Computed values

According to rSCAN, CdAl4O7 in C2/c (+2.4% uniaxial strain along [100], other dimensions held) has an effective mass of electrons of 0.42 m_0.

At the LAK level, Cs6OCl4 in R-3c shows an effective mass of electrons of 0.44 m_0.

At the PBE+D4 level, Ga2BP3 in Imm2 (under an applied pressure of 5 GPa) shows an effective mass of electrons of 0.33 m_0.

At the DFT (PBE) level, LaYO3 in P3m1 (under biaxial strain of -1.2% in the (0001) plane) shows an effective mass of electrons of 1.07 m_0.

According to rVV10, Pb2BiTaO6 in Pmm2 has an effective mass of electrons of 0.53 m_0.

According to DFT (PBE), NaLuO2 in R-3m has an effective mass of electrons of 0.37 m_0.

At the r2SCAN+D3(BJ)-ATM level, V2Mo2O11 in R-3m (-1.5% uniaxial strain along [0001], other dimensions held) shows an effective mass of electrons of 0.69 m_0.

At the DFT (PBEsol) level, HfMoO5 in Pm (+0.75% biaxial strain in the (001) plane) (remark: doubtful) shows an effective mass of electrons of 0.88 m_0.

At the DFT (PBE) level, YAlO3 in Imma (biaxially strained by +2% in the (001) plane, cell otherwise fixed) shows an effective mass of electrons of 0.83 m_0.

At the rev-vdW-DF2 level, MoSeTe in P-6m2 shows an effective mass of electrons of 0.70 m_0.

According to optB88-vdW, BaMnO3 in R3m (biaxially strained by +4.5% in the (0001) plane, cell otherwise fixed) (remark: doubtful) has an effective mass of electrons of 4.09 m_0.

At the DFT-LDA level, LaBiAl2O6 in R32 shows an effective mass of electrons of 0.32 m_0.

At the DFT-LDA level, nitratine (NaNO3) in R-3c (+1.5% shear strain between [0001] and [11-20]) shows an effective mass of electrons of 2.27 m_0.

At the DFT (PBE) level, CSiO4 in P-6m2 shows an effective mass of electrons of 0.64 m_0.

At the r2SCAN+D3(BJ) level, AsI3 in R-3 (-1.6% axial strain in the [1-100] direction) (remark: doubtful) shows an effective mass of electrons of 0.75 m_0.

According to PBE+D3(BJ), W3MoS8 in Imm2 (+2% axial strain in the [100] direction) (remark: doubtful) has an effective mass of electrons of 0.60 m_0.

At the DFT (PBEsol) level, Ga4TeSe2S in Cm shows an effective mass of electrons of 0.18 m_0.

According to DFT-LDA, Cs3K2Cl5 in P4/mmm has an effective mass of electrons of 0.62 m_0.

According to DFT (PBE), ZnSiPAs in I2_12_12_1 has an effective mass of electrons of 0.36 m_0.

At the PBE+D3(BJ) level, Al2SeS in P-6m2 (on the lattice of Ga2SeS) shows an effective mass of electrons of 0.46 m_0.

At the optB88-vdW level, zhangpeishanite (BaFCl) shows an effective mass of electrons of 0.57 m_0.

According to DFT-LDA, HfGe2SiO8 in Pmmm has an effective mass of electrons of 0.33 m_0.

According to PBE+D3(BJ), CdZn2S2Se in P3m1 (-1.2% biaxial strain in the (0001) plane) has an effective mass of electrons of 0.13 m_0.

According to DFT (PBEsol), ZnScGaO4 in R3m has an effective mass of electrons of 0.33 m_0.